When iPrOH adsorbed on hydroxylated bixbyite In2O3(111), with 3.4 bridging OH per nm² (intact molecule, surface coverage 0.56 nm^-2) is calculated with r²SCAN+rVV10 (remark: not checked against measurements), the adsorbate binding energy Eb (more negative = stronger binding) is -1.32 eV.
When Pt(MeCp)Me3 adsorbed on Ge(100)-(2×1), with one OH and one H on each dimer, and every OH on the same side of the row (intact molecule, surface coverage 0.78 nm^-2) is calculated with r²SCAN+rVV10 (remark: not checked against measurements), the adsorbate binding energy Eb (more negative = stronger binding) is -0.70 eV.
When PtF6 on Si-terminated PtSi(011) (cell axes b < a < c) pre-covered with 5.7 Cl/nm² (surface cell area 1.58 nm²) is calculated with optB88-vdW//rev-vdW-DF2 (remark: the same calculation in rev-vdW-DF2 missed its lab check on clean surfaces; the surface itself rearranges; the layer rearranges into a higher form than its reference, and a lower one may exist; an adsorbed state may be short-lived), the adsorption energy ΔE_ads (exothermic negative) is -4.58 eV.
When adsorbed Al(CH3)2Cl on the Al-terminated γ-phase TiAl(110) slab with a preadsorbed I coverage of 6.6 nm⁻² (surface cell area 1.37 nm²) is calculated with optB88-vdW//rev-vdW-DF2 (remark: the same calculation in rev-vdW-DF2 missed its lab check on clean surfaces; the surface itself rearranges; the layer rearranges into a higher form than its reference, and a lower one may exist; an adsorbed state may be short-lived; may include a further rebuilding of the surface), the adsorption energy ΔE_ads (exothermic negative) is -0.99 eV.
When HCOOH on the GaN(0001) surface with 3/4 ML OH and 1/4 ML H2O on the top Ga atoms (intact molecule, surface coverage 0.95 nm^-2) is calculated with RPBE-D3//r²SCAN+rVV10 (remark: not checked against measurements; the slab has an unscreened polarization field; the surface is metastable, as it has a lower form), the adsorbate binding energy Eb (more negative = stronger binding) is -0.63 eV.
We ran RPBE-D3//r²SCAN+rVV10 on RuCp2 adsorbed on fluorinated bixbyite Y2O3(111), with 9.3 F per nm² (intact molecule, surface coverage 0.52 nm^-2) (remark: not checked against measurements; one of several forms of this termination) and found that its adsorbate binding energy Eb (more negative = stronger binding) is -0.48 eV.
When atomic I adsorbed on Ru(0001) precovered with 2.9 tmm per nm² (1.02 nm² cell, tmm: trimethylenemethane) is calculated with rev-vdW-DF2 (remark: this method missed its lab check on clean surfaces), the adsorption energy ΔE_ads (exothermic negative) is -3.13 eV and the coverage-induced change in adsorption energy from the clean surface (positive if weaker) is 0.57 eV.
When adsorbed RhF6 on RhAl(110) (mixed Al/Rh termination, CH3 precoverage 5.9 nm⁻²) (surface cell area 1.01 nm²) is calculated with optB88-vdW//rev-vdW-DF2 (remark: the same calculation in rev-vdW-DF2 missed its lab check on clean surfaces; a pose with a barely broken bond is lower; an adsorbed state may be short-lived; it may split as it lands), the adsorption energy ΔE_ads (exothermic negative) is -7.14 eV.
When Ir(MeCp)(chd) adsorbed on Ir(211) precovered with 5.5 H per nm² (1.82 nm² cell, chd: 1,3-cyclohexadiene) is calculated with rev-vdW-DF2 (remark: this method missed its lab check on clean surfaces; an adsorbate's ring lies on the surface, and has nearly left its metal), the adsorption energy ΔE_ads (exothermic negative) is -3.56 eV.
When HBr adsorbed on hydroxylated α-Al2O3(0001), with 5.1 terminal OH and 5.1 bridging OH per nm² (coverage 0.73 per nm², intact) is calculated with r²SCAN+rVV10 (remark: not checked against measurements; at best metastable, as a reacted form is lower in r2SCAN+rVV10), the adsorbate binding energy Eb (more negative = stronger binding) is -0.29 eV.
We ran r²SCAN+rVV10//rev-vdW-DF2 on HCHO adsorbed on Rh(111) precovered with 3.0 CH2CHCH2 per nm² (1.01 nm² cell) (remark: the same calculation in rev-vdW-DF2 missed its lab check on clean surfaces; the slab's lower magnetic state isn't used) and found that its adsorption energy ΔE_ads (exothermic negative) is -1.40 eV and its coverage-induced change in adsorption energy from the clean surface (positive if weaker) is 0.00 eV.
When dimethylamine adsorbed on clean GaSb(110) (intact molecule, surface coverage 0.63 nm^-2) is calculated with r²SCAN+rVV10 (remark: this method missed its lab check), the adsorbate binding energy Eb (more negative = stronger binding) is -1.40 eV.
When NO/α-cristobalite SiO2(101) with 4.9 F nm⁻² (intact molecule, surface coverage 0.61 nm^-2) is calculated with rev-vdW-DF2//r²SCAN+rVV10 (remark: not checked against measurements), the adsorbate binding energy Eb (more negative = stronger binding) is -0.14 eV.
When the C2H4 + chlorinated monoclinic HfO2(-111) system with 2.3 terminal and 6.9 bridging Cl per nm² (intact molecule, surface coverage 0.76 nm^-2) is calculated with ωB97M-V//r²SCAN+rVV10 (remark: not checked against measurements), the adsorbate binding energy Eb (more negative = stronger binding) is -0.29 eV.
We ran r²SCAN+rVV10//rev-vdW-DF2 on CH3OH* on PF3-precovered Mo(110), 3.6 PF3 nm⁻² (surface cell area 1.12 nm²) (remark: the same calculation in rev-vdW-DF2 missed its lab check on clean surfaces) and found that its adsorption energy ΔE_ads (exothermic negative) is -1.31 eV and its coverage-induced change in adsorption energy from the clean surface (positive if weaker) is -0.34 eV.
When Al(N(CH3)2)3 adsorbed on Al-terminated θ-CuAl2(001) precovered with 1.1 iPr-amd per nm² (1.83 nm² cell, iPr-amd: N,N'-diisopropylacetamidinate) is calculated with RPBE//rev-vdW-DF2 (remark: the same calculation in rev-vdW-DF2 missed its lab check on clean surfaces; the surface itself rearranges), the adsorption energy ΔE_ads (exothermic negative) is -0.11 eV and the coverage-induced change in adsorption energy from the clean surface (positive if weaker) is 0.97 eV.
When Al(CH3CH(CH2)CH3)2(acac) adsorbed on Al/Cu-terminated η2-CuAl(001) (axes b < c < a) (acac: acetylacetonate) is calculated with optB88-vdW//rev-vdW-DF2 (remark: the same calculation in rev-vdW-DF2 missed its lab check), the adsorption energy ΔE_ads (exothermic negative) is -2.74 eV and the formation energy taking Al(s), CH4(g), H2O(g) and H2(g) as the reference states is 5.39 eV.
When O3 adsorbed on diamond(111), with one H on each top C atom (coverage 1.14 per nm², intact) is calculated with r²SCAN+rVV10 (remark: not checked against measurements; the gap nearly closes, so it's sensitive to the cell and method), the adsorbate binding energy Eb (more negative = stronger binding) is -0.63 eV.
When BCl3 adsorbed on clean zinc-blende ZnS(110) (intact molecule, surface coverage 0.82 nm^-2) is calculated with HSE06-D3//r²SCAN+rVV10 (remark: the same calculation in r2SCAN+rVV10 missed its lab check), the adsorbate binding energy Eb (more negative = stronger binding) is -1.10 eV.
When H2/H-covered δ-Ni2Si(100) (b < a < c, Ni-terminated, 11.5 H/nm²) (surface cell area 1.05 nm²) is calculated with rev-vdW-DF2 (remark: this method missed its lab check on clean surfaces), the adsorption energy ΔE_ads (exothermic negative) is -0.27 eV and the coverage-induced change in adsorption energy from the clean surface (positive if weaker) is 0.31 eV.
We ran RPBE-D3//r²SCAN+rVV10 on Ru(EtCp)2 adsorbed on bare GaAs(110) (intact molecule, surface coverage 0.74 nm^-2) (remark: the same calculation in r2SCAN+rVV10 missed its lab check) and found that its adsorbate binding energy Eb (more negative = stronger binding) is -0.70 eV.
When IrF6 on Si-terminated IrSi(011) (cell axes b < a < c) pre-covered with 5.1 F/nm² (surface cell area 1.57 nm²) is calculated with RPBE//rev-vdW-DF2 (remark: the same calculation in rev-vdW-DF2 missed its lab check on clean surfaces; an adsorbed state may be short-lived), the adsorption energy ΔE_ads (exothermic negative) is -0.12 eV.
We ran rev-vdW-DF2 on H2 on Al-terminated Al3Ta(110) with a preadsorbed CH3 density of 8.6 × 10¹⁴ cm⁻² (surface cell area 1.4 nm²) (remark: this method missed its lab check on clean surfaces; the layer has a lower arrangement that the search missed) and found that its adsorption energy ΔE_ads (exothermic negative) is -0.06 eV and its coverage-induced change in adsorption energy from the clean surface (positive if weaker) is 0.00 eV.
We ran rev-vdW-DF2 on AlH3(N(CH3)3) adsorbed on Al/Ni-terminated NiAl(110) precovered with 3.0 Me-amd per nm² (1.64 nm² cell, Me-amd: N,N'-dimethylacetamidinate) (remark: this method missed its lab check on clean surfaces) and found that its adsorption energy ΔE_ads (exothermic negative) is -0.41 eV.